crystal  space group  system  functional  remark  result
rutile SnO2  P42/mnm  interstitial H, charge +1  GGA-PBEsol  -  distance from H to O (the nearest O) 1.01 Å; stretching force constant between H and O (the nearest O) 32.5 eV/Å²; distance from H to O (the 2nd nearest O) 1.95 Å; stretching force constant between H and O (the 2nd nearest O) -2.1 eV/Å²; distance from H to O (the 3rd to 4th nearest O) 2.34 Å; stretching force constant between H and O (the 3rd to 4th nearest O) -0.5 eV/Å²
wurtzite zinc oxide  P6_3mc, hexagonal  H_i defect, q = +1  GGA-PBEsol  its small supercell probably lowers the symmetry  distance from H to O (the nearest O) 0.98 Å; distance from H to Zn (the nearest Zn) 2.05 Å; distance from H to Zn (the 2nd to 4th nearest Zn) 2.47 Å